- a-In-Zn-O (cation ratio In:Zn = 1:3), O atom (neighbours Zn at 1.95 Å (which has 4 O), Zn at 2.00 Å (4 O), Zn at 2.02 Å (4 O), Zn at 2.12 Å (3 O); 3.7 Å from the defect) at an O vacancy (charge 0; the missing O was bonded to 2 In and 2 Zn; nearest metals In at 1.4 Å, Zn at 2.1 Å, In at 2.7 Å, Zn at 3.2 Å and Zn at 3.3 Å), broadening of 1 eV, energy axis shifted so the ZnO peak matches experiment: r2SCAN with a full core hole (remark: not checked against measurements; a learned potential made the glass; includes a lasting rearrangement of the glass) maximum cross-section σ_max of the 1st of 2 O K-edge absorption peaks 1.02 Mb, O K-edge XANES peak height (absolute cross section, 2nd of 2 peaks) 0.36 Mb
- low-density non-crystalline InGaZnO₄ (mass density 5.24 g/cm³), O atom (neighbours Ga at 1.87 Å (which has 4 O), In at 2.02 Å (4 O), Zn at 2.17 Å (4 O); 1.84 Å from the defect) at an O vacancy (charge +2; the missing O was bonded to 1 In, 2 Ga and 1 Zn; nearest metals Ga at 1.9 Å, Ga at 2.0 Å, Zn at 2.1 Å, In at 2.5 Å and Zn at 3.7 Å), broadening of 1 eV, energy axis shifted so the ZnO peak matches experiment: LAK with a full core hole on r2SCAN geometries (remark: not checked against measurements; a learned potential made the glass; includes a lasting rearrangement of the glass) maximum cross-section σ_max of the 1st of 3 O K-edge absorption peaks 0.88 Mb, O K-edge XANES peak height (absolute cross section, 2nd of 3 peaks) 0.68 Mb, absolute height of the 3rd of 3 oxygen K-edge absorption peaks 0.67 Mb
- amorphous Ga2O3, O atom (neighbours Ga at 1.84 Å (which has 5 O), Ga at 1.86 Å (4 O), Ga at 1.97 Å (6 O)), defect-free, quenched sample 3, 1 eV broadening, energy scale calibrated to ZnO's measured peak: LAK with a full core hole on r2SCAN geometries (remark: not checked against measurements; a learned potential made the glass) maximum cross-section σ_max of the 1st of 2 O K-edge absorption peaks 1.27 Mb, O K-edge XANES peak height (absolute cross section, 2nd of 2 peaks) 0.95 Mb
- amorphous 4:2:3 indium-gallium-zinc oxide, O atom (neighbours Ga at 1.86 Å (which has 4 O), Ga at 1.90 Å (4 O), In at 2.18 Å (5 O); 2.46 Å from the defect) at an O vacancy (charge 0; the missing O was bonded to 3 In; nearest metals In at 1.6 Å, In at 2.0 Å, In at 2.2 Å, Ga at 3.0 Å and Zn at 3.2 Å), broadening of 1 eV, energy axis shifted so the ZnO peak matches experiment: LAK with a full core hole on r2SCAN geometries (remark: not checked against measurements; a learned potential made the glass) maximum cross-section σ_max of the 1st of 3 O K-edge absorption peaks 1.02 Mb, O K-edge XANES peak height (absolute cross section, 2nd of 3 peaks) 0.95 Mb, absolute height of the 3rd of 3 oxygen K-edge absorption peaks 0.38 Mb
- amorphous In-Ga-Zn oxide (In:Ga:Zn = 1:2:1), O atom (neighbours Ga at 1.93 Å (which has 4 O), Ga at 2.02 Å (4 O), Zn at 2.07 Å (5 O), In at 2.30 Å (5 O); 2.9 Å from the defect) at an O vacancy (charge +2; the missing O was bonded to 2 Ga and 1 Zn; nearest metals Zn at 2.2 Å, Ga at 2.3 Å, Ga at 2.6 Å, Zn at 3.3 Å and Zn at 3.5 Å), 1 eV broadening, energy scale calibrated to ZnO's measured peak: r2SCAN with half a core hole (remark: not checked against measurements; a learned potential made the glass) maximum cross-section σ_max of the 1st of 3 O K-edge absorption peaks 1.13 Mb, O K-edge XANES peak height (absolute cross section, 2nd of 3 peaks) 0.97 Mb, absolute height of the 3rd of 3 oxygen K-edge absorption peaks 0.89 Mb
- a-In₂O₃, O atom (neighbours In at 2.09 Å (which has 6 O), In at 2.09 Å (5 O), In at 2.23 Å (5 O); 3.59 Å from the defect) at an O vacancy (charge +2; the missing O was bonded to 3 In; nearest metals In at 2.5 Å, In at 2.9 Å, In at 3.2 Å, In at 3.6 Å and In at 3.8 Å), broadening of 1 eV, energy axis shifted so the ZnO peak matches experiment: r2SCAN with a full core hole (remark: not checked against measurements; a learned potential made the glass; includes a lasting rearrangement of the glass) maximum cross-section σ_max of the 1st of 4 O K-edge absorption peaks 1.13 Mb, O K-edge XANES peak height (absolute cross section, 2nd of 4 peaks) 0.64 Mb, absolute height of the 3rd of 4 oxygen K-edge absorption peaks 0.61 Mb, O K-edge XAS peak cross-section (peak 4 of 4) 0.39 Mb
- amorphous In-Ga-Zn oxide (In:Ga:Zn = 1:3:6), O atom (neighbours Ga at 1.85 Å (which has 4 O), Zn at 1.93 Å (4 O), Zn at 1.99 Å (4 O), Zn at 2.13 Å (4 O)), defect-free, quenched sample 4, 1 eV broadening, energy scale calibrated to ZnO's measured peak: r2SCAN with a full core hole (remark: not checked against measurements; a learned potential made the glass) maximum cross-section σ_max of the 1st of 2 O K-edge absorption peaks 1.41 Mb, O K-edge XANES peak height (absolute cross section, 2nd of 2 peaks) 1.05 Mb
- amorphous 3:1:1 indium-gallium-zinc oxide, O atom (neighbours In at 2.13 Å (which has 5 O), Ga at 2.16 Å (5 O), In at 2.22 Å (5 O), In at 2.27 Å (5 O)), defect-free, melt-quenched sample 2, broadened by 1 eV, energy scale aligned to the experimental peak of ZnO: r2SCAN with a full core hole (remark: not checked against measurements; a learned potential made the glass) maximum cross-section σ_max of the 1st of 4 O K-edge absorption peaks 1.12 Mb, O K-edge XANES peak height (absolute cross section, 2nd of 4 peaks) 0.55 Mb, absolute height of the 3rd of 4 oxygen K-edge absorption peaks 0.80 Mb, O K-edge XAS peak cross-section (peak 4 of 4) 0.34 Mb
- amorphous 5:1:3 indium-gallium-zinc oxide, O atom (neighbours In at 2.10 Å (which has 5 O), In at 2.11 Å (6 O), In at 2.15 Å (6 O)), defect-free, melt-quenched sample 1, broadened by 1 eV, energy scale aligned to the experimental peak of ZnO: LAK with a full core hole on r2SCAN geometries (remark: not checked against measurements; a learned potential made the glass) maximum cross-section σ_max of the 1st of 4 O K-edge absorption peaks 0.91 Mb, O K-edge XANES peak height (absolute cross section, 2nd of 4 peaks) 0.78 Mb, absolute height of the 3rd of 4 oxygen K-edge absorption peaks 0.84 Mb, O K-edge XAS peak cross-section (peak 4 of 4) 0.40 Mb
- amorphous In-Ga-Zn oxide (In:Ga:Zn = 1:3:2), O atom (neighbours Ga at 1.86 Å (which has 4 O), Zn at 2.09 Å (4 O), In at 2.13 Å (5 O), In at 2.39 Å (6 O)), defect-free, quenched sample 2, 1 eV broadening, energy scale calibrated to ZnO's measured peak: r2SCAN with half a core hole (remark: not checked against measurements; a learned potential made the glass) maximum cross-section σ_max of the 1st of 2 O K-edge absorption peaks 0.94 Mb, O K-edge XANES peak height (absolute cross section, 2nd of 2 peaks) 1.21 Mb
- amorphous 5:1:6 indium-gallium-zinc oxide, O atom (neighbours Ga at 1.86 Å (which has 4 O), Zn at 1.99 Å (4 O), Zn at 1.99 Å (4 O), In at 2.24 Å (6 O)), defect-free, melt-quenched sample 3, broadened by 1 eV, energy scale aligned to the experimental peak of ZnO: r2SCAN with half a core hole (remark: not checked against measurements; a learned potential made the glass) maximum cross-section σ_max of the 1st of 4 O K-edge absorption peaks 0.92 Mb, O K-edge XANES peak height (absolute cross section, 2nd of 4 peaks) 1.16 Mb, absolute height of the 3rd of 4 oxygen K-edge absorption peaks 0.49 Mb, O K-edge XAS peak cross-section (peak 4 of 4) 0.51 Mb
- a-In-Ga-O (cation ratio In:Ga = 3:1), O atom (neighbours In at 2.09 Å (which has 6 O), In at 2.13 Å (5 O), In at 2.13 Å (5 O)), no defects, quench no. 1, restructured to lower energy, spectral broadening 1 eV, energy calibration based on the experimental peak position of ZnO: LAK with a full core hole on r2SCAN geometries (remark: not checked against measurements; a learned potential made the glass) maximum cross-section σ_max of the 1st of 3 O K-edge absorption peaks 0.87 Mb, O K-edge XANES peak height (absolute cross section, 2nd of 3 peaks) 0.81 Mb, absolute height of the 3rd of 3 oxygen K-edge absorption peaks 0.41 Mb
- a-In-Zn-O (cation ratio In:Zn = 1:1), O atom (neighbours In at 2.08 Å (which has 5 O), In at 2.10 Å (5 O), In at 2.21 Å (6 O), In at 2.29 Å (5 O)), defect-free, melt-quenched sample 3, broadened by 1 eV, energy scale aligned to the experimental peak of ZnO: r2SCAN with a full core hole (remark: not checked against measurements; a learned potential made the glass) maximum cross-section σ_max of the 1st of 2 O K-edge absorption peaks 1.08 Mb, O K-edge XANES peak height (absolute cross section, 2nd of 2 peaks) 0.68 Mb
- a-In-Ga-O (cation ratio In:Ga = 1:1), O atom (neighbours In at 2.06 Å (which has 5 O), In at 2.08 Å (6 O), In at 2.14 Å (6 O)), defect-free, melt-quenched sample 4, broadened by 1 eV, energy scale aligned to the experimental peak of ZnO: r2SCAN with a full core hole (remark: not checked against measurements; a learned potential made the glass) maximum cross-section σ_max of the 1st of 4 O K-edge absorption peaks 1.14 Mb, O K-edge XANES peak height (absolute cross section, 2nd of 4 peaks) 0.81 Mb, absolute height of the 3rd of 4 oxygen K-edge absorption peaks 0.78 Mb, O K-edge XAS peak cross-section (peak 4 of 4) 0.42 Mb
- amorphous 1:1:4 indium-gallium-zinc oxide, mean spectrum of 32 random O atoms, no defects, spectrum broadened by 1 eV and calibrated in energy to the experimental ZnO peak: r2SCAN with half a core hole (remark: not checked against measurements; a learned potential made the glass) O K-edge XAS cross section at the maximum of the sole peak 1.10 Mb
- amorphous 2:2:1 indium-gallium-zinc oxide, O atom (of a hydroxyl; neighbours Ga at 1.89 Å (which has 4 O), Zn at 2.15 Å (5 O); H at 0.967 Å; 0.97 Å from the defect) at interstitial H (charge +1; as a hydroxyl; nearest metals Ga at 2.3 Å, Zn at 2.6 Å, Ga at 2.9 Å, In at 3.1 Å and Ga at 3.2 Å), broadening of 1 eV, energy axis shifted so the ZnO peak matches experiment: LAK with a full core hole on r2SCAN geometries (remark: not checked against measurements; a learned potential made the glass; includes a lasting rearrangement of the glass) maximum cross-section σ_max of the 1st of 2 O K-edge absorption peaks 1.42 Mb, O K-edge XANES peak height (absolute cross section, 2nd of 2 peaks) 0.79 Mb